{"compound": "RbNiPF₆", "space_group": "P3, no. 143", "method": "PBEsol0", "net spin moment [μ_B/atom]": 0.2}
{"compound": "ordered Mg₁.₅Zn₀.₅GeO₄", "space_group": "P3̄m1, no. 164", "method": "rev-vdW-DF2", "average volume per atom [Å3/atom]": 11}
{"compound": "ordered AlTe₀.₅Se₀.₅", "space_group": "P6̄m2, no. 187", "method": "HSE06+D3", "density [g/cc]": 3.805, "⟨d_NN⟩ [Å]": 2.541, "lattice parameter a [Å]": 3.906, "lattice constant c [Å]": 17.21, "average distance from the Al site to its 4 nearest neighbors [Å]": 2.559}
{"compound": "NbPdGa", "space_group": "P6̄m2, no. 187", "method": "PET-OMat-S (machine-learned potential)", "heat of formation [eV atom⁻¹]": -0.4}
{"compound": "TiIrRuSn", "space_group": "I4̄m2, no. 119", "method": "HISS", "remark": "without LO-TO splitting", "highest phonon wavenumber at q = 0 (without LO–TO splitting) [cm⁻¹]": 264}
{"compound": "MoW3O12", "space_group": "Pm", "system": "+0.8% biaxial strain in the (001) plane", "method": "r2SCAN", "remark": "without LO-TO splitting", "highest phonon wavenumber at q = 0 (without LO–TO splitting) [cm⁻¹]": 1040}
{"compound": "MgZrO3", "space_group": "Imma", "method": "LDA", "theoretical electronic band gap [eV]": 3.0}
{"compound": "TiAgB", "space_group": "Cmcm, no. 63", "system": "+2.4% (100) biaxial strain", "method": "AM05", "density of states within about 0.2 eV of the Fermi energy [states/eV per atom]": 0.469}